When LiMnSb2 (P4/nmm, no. 129) is calculated with AM05, the maximum spin magnetic moment on a single atom is 3.358 Bohr magnetons.
We ran r2SCAN on Cs3Ni2O4 (F222, no. 22) and found that its maximum spin magnetic moment on a single atom is 1.690 Bohr magnetons.
We ran PBE on LuNiSn4 (Cmmm, no. 65) and found that its maximum spin magnetic moment on a single atom is 0.000 Bohr magnetons.
We ran r2SCAN on Mg3Co3MnO8 (R-3m, no. 166) and found that its maximum spin magnetic moment on a single atom is 2.960 Bohr magnetons.